First-principles data

| Crystal | Space group | Theory | Formation enthalpy [eV/atom] |
|---|---|---|---|
| LaPtAs | #194 | r2SCAN | -1.47 |
| Sc$_2$FeZn$_3$ | #166 | r2SCAN | -0.28 |